DFT results

Q: What does WC give for MgScCu2Ag2 (space group Imm2)?
A: The DOS within ~0.4 eV of EF is 0.536 states/eV per atom.

Q: What does DFT (r2SCAN) give for intermetallic ScPb (space group P2₁/m, #11)?
A: The DOS within ~0.4 eV of EF is 0.593 states/eV per atom.

Q: What does r2SCAN+D3(BJ) give for IrRuO4 (space group Cmmm) (1 + 1 superlattice)?
A: The DOS within ~0.4 eV of EF is 0.451 states/eV per atom, the free-carrier plasma energy averaged over all directions is 3.484 eV and the (ρλ)_avg over directions is 13.88 10⁻¹⁶ Ω m².

Q: What does PBEsol+SOC give for intermetallic MnAl₂ (space group P6/mmm, #191) (remark: not the ground state)?
A: The DOS within ~0.4 eV of EF is 0.774 states/eV per atom, the maximum local spin moment is 2.392 Bohr magnetons and the maximum absolute site-resolved orbital moment m_orb is 0.019 Bohr magnetons.

Task: estimate the hybrid DFT (HSE06) result for Zr₂PdAs₃ (zirconium palladium arsenide) (space group P4̄m2, #115).
Answer: DOS within ~0.4 eV of EF 0.328 states/eV per atom

Q: What does rVV10 give for ZrTe₂S (space group P2₁/m, #11) (remark: doubtful: this method may have relaxed the cell to another structure than the given one)?
A: The DOS within ~0.4 eV of EF is 0.251 states/eV per atom.

Q: What does TM give for Mn₄Co₄BiSb₃ (manganese cobalt bismuth antimonide) (space group P4̄3m, #215) (on the lattice of Mn4Rh4BiSb3) (remark: doubtful)?
A: The DOS within ~0.4 eV of EF is 0.744 states/eV per atom, the degree of spin polarisation around EF is 48.86 % and the maximum local spin moment is 3.715 Bohr magnetons.

Task: estimate the HISS+SOC result for intermetallic Sc₂CoAl₈ (space group P4/mmm, #123).
Answer: DOS within ~0.4 eV of EF 0.257 states/eV per atom

Task: estimate the hybrid DFT (HSE06) result for MgHg₃O₄ (magnesium mercury oxide) (space group Cmmm, #65).
Answer: DOS within ~0.4 eV of EF 0.073 states/eV per atom and highest phonon frequency at q = 0 for the cell used in the calculation 439.7 cm⁻¹

Q: What does TPSS give for La3AlC (space group Pm-3m)?
A: The DOS within ~0.4 eV of EF is 0.800 states/eV per atom.

Task: estimate the DFT (PBEsol) result for La₂Ni₈PtSi (lanthanum nickel platinum silicide) (space group Immm, #71).
Answer: DOS within ~0.4 eV of EF 0.845 states/eV per atom, G_VRH 64.09 GPa, Hill Young's modulus EH 169.9 GPa, νH 0.326, isotropic aggregate VP 5.115 km/s and polycrystalline transverse sound velocity 2.601 km/s

Task: estimate the PBEsol+SOC result for intermetallic LaGaAl₃ (space group Fmm2, #42).
Answer: DOS within ~0.4 eV of EF 0.464 states/eV per atom

Q: What does hybrid DFT (HSE06) give for In₂Ga₅N₆Sb (space group R3m, #160)?
A: The DOS within ~0.4 eV of EF is 0.066 states/eV per atom.

Q: What does DFT (r2SCAN) give for WGe₂ (tungsten germanide) (space group I4/mmm, #139)?
A: The DOS within ~0.4 eV of EF is 0.223 states/eV per atom and the highest phonon frequency at q = 0 for the cell used in the calculation is 272.4 cm⁻¹.

Task: estimate the LDA+U result for cubic perovskite SrWO₃.
Answer: DOS within ~0.4 eV of EF 0.332 states/eV per atom

Q: What does AM05 give for intermetallic Sc₃Ti₃Ru₂Al₄ (space group I4/mmm, #139) (+2.25% shear strain between [100] and [001])?
A: The DOS within ~0.4 eV of EF is 0.810 states/eV per atom.

Task: estimate the WC result for Ag₂FeBr₄ (silver iron bromide) (space group Cmmm, #65).
Answer: DOS within ~0.4 eV of EF 0.434 states/eV per atom, degree of spin polarisation around EF -98.85 % and maximum local spin moment 3.376 Bohr magnetons

Task: estimate the rVV10 result for Sb₂N₄Se₃S (space group Cm, #8).
Answer: DOS within ~0.4 eV of EF 0.357 states/eV per atom, G_VRH 6.37 GPa, Hill Young's modulus EH 16.88 GPa, formation energy referenced to the C2/m phases of SbN₂Se₂ and SbN₂S₂ 1.524 meV/atom and νH 0.325

Task: estimate the DFT (PBEsol) result for Y4HfZrN6 (space group C2/m).
Answer: DOS within ~0.4 eV of EF 0.187 states/eV per atom, G_VRH 149.9 GPa, Hill Young's modulus EH 361.1 GPa, highest phonon frequency at q = 0 for the cell used in the calculation 568.8 cm⁻¹, formation energy referenced to the Immm phases of Y₂HfN₃ and Y₂ZrN₃ -0.526 meV/atom and νH 0.205

Task: estimate the optB88-vdW result for intermetallic Sc₂NiZn (space group Cmmm, #65).
Answer: DOS within ~0.4 eV of EF 0.737 states/eV per atom

Task: estimate the optPBE-vdW result for LaYRu₂Co₂B₄ (space group C222, #21).
Answer: DOS within ~0.4 eV of EF 0.447 states/eV per atom

Q: What does LAK give for intermetallic Y₃Ag₂In (space group P4/mmm, #123)?
A: The DOS within ~0.4 eV of EF is 0.683 states/eV per atom.

Q: What does DFT (LDA) give for SnCdZnO₃ (tin cadmium zinc oxide) (space group P3̄m1, #164)?
A: The DOS within ~0.4 eV of EF is 0.122 states/eV per atom.

Q: What does hybrid DFT (HSE06) give for Ta₂AlGaB₂ (tantalum aluminum gallium boride) (space group Pm, #6)?
A: The DOS within ~0.4 eV of EF is 0.268 states/eV per atom, the highest phonon frequency at q = 0 for the cell used in the calculation is 850.0 cm⁻¹ and the formation energy referenced to the Cmcm phases of TaAlB and TaGaB is -3.447 meV/atom.

Q: What does hybrid DFT (HSE06) give for TiTaSi (titanium tantalum silicide) (space group P4/nmm, #129)?
A: The DOS within ~0.4 eV of EF is 0.387 states/eV per atom.

Q: What does DFT (r2SCAN) give for intermetallic Sc₆Ir₃Ni₂Pd (space group Cmmm, #65)?
A: The DOS within ~0.4 eV of EF is 0.503 states/eV per atom, the highest phonon frequency at q = 0 for the cell used in the calculation is 327.4 cm⁻¹ and the formation energy referenced to the P4/mmm phases of Sc₂IrPd and Sc₂IrNi is 6.768 meV/atom.

Q: What does PBEsol+U give for Cu₃O (copper oxide) (space group P3̄1m, #162)?
A: The DOS within ~0.4 eV of EF is 0.212 states/eV per atom.

Q: What does HISS give for intermetallic AlCu (space group Cmmm, #65)?
A: The DOS within ~0.4 eV of EF is 0.236 states/eV per atom.

Task: estimate the rev-vdW-DF2 result for YZrB₄ (yttrium zirconium boride) (space group P6/mmm, #191) (1 + 1 superlattice).
Answer: DOS within ~0.4 eV of EF 0.242 states/eV per atom

Task: estimate the HSE06+D3(BJ) result for NbVMo₂Se₈ (niobium vanadium molybdenum selenide) (space group Pmm2, #25).
Answer: DOS within ~0.4 eV of EF 0.200 states/eV per atom, degree of spin polarisation around EF -25.45 % and maximum local spin moment 1.129 Bohr magnetons

Q: What does r2SCAN-L give for Ti₃AsN₂ (space group P6₃/mmc, #194)?
A: The DOS within ~0.4 eV of EF is 0.531 states/eV per atom.

Task: estimate the DFT (PBEsol) result for Hg₆S₃SeTe₂ (space group C2/m, #12) (on the lattice of Pb6S3SeTe2) (remark: doubtful: a control may not isolate what it is meant to, or may not be quite as described).
Answer: DOS within ~0.4 eV of EF 0.364 states/eV per atom